DFT results

Zn3BeS4 (R3m); Boltzmann equation in r2SCAN+rVV10; proportion of κL due to wave-like phonon tunnelling at 300 K (Boltzmann equation, r2SCAN) 1.69 %; max/min LTC anisotropy at 300 K (DFT-r2SCAN + BTE) 1.19; r2SCAN BTE phonon thermal conductivity κph in the direction of poorest heat conduction at 300 K 17.75 W/(m·K); average frequency-normalised phonon linewidth at 300 K (Boltzmann transport, r2SCAN) 1.00 %; average lattice thermal conductivity at 300 K (r2SCAN+rVV10) 20.05 W/(m·K)
GaInMgTe₄ (I-4, no. 82); Boltzmann equation in r2SCAN; proportion of κL due to wave-like phonon tunnelling at 300 K (Boltzmann equation, r2SCAN) 1.00 %; max/min LTC anisotropy at 300 K (DFT-r2SCAN + BTE) 1.11; r2SCAN BTE phonon thermal conductivity κph in the direction of poorest heat conduction at 300 K 3.53 W/(m·K); r2SCAN average phonon linewidth-to-frequency ratio at 300 K 1.0 %; Tr(κL)/3 (r2SCAN, T = 300 K) 3.65 W/(m·K)